First-principles data

At the r2SCAN meta-GGA level, In occupying a Cu site at the coincidence-site-lattice Σ5 (310)[001] symmetric tilt boundary in θ-CuAl2 (most stable site, one solute atom per 0.91 nm²) shows a shortest In–Cu interatomic distance involving the solute of 2.43 angstrom, a shortest In–Al interatomic distance involving the solute of 2.65 angstrom, a Bader charge of the indium solute of -0.73 e and a V_Vor(In solute) of 16.5 Å^3.